DFT results

Task: estimate the r²SCAN result for the HfTiAsP (112̄0) surface (P3̄m1) (film 7.2 angstroms in thickness).
Answer: theoretical energy gap 0.0 eV